First-principles data

RbCrVCl₆, (11-20) film, about 9 Å thick, with F for the outermost Cl | PBEsol (remark: doubtful: the cells may differ in a second way, such as a distortion that only some of them made, so their differences needn't come from the stated change) | electron affinity: 4.05 eV
Hf₂CN₄ (112̄0) surface in P3̄m1, No. 164, 8.8 Å film | LAK | electron affinity: 2.97 eV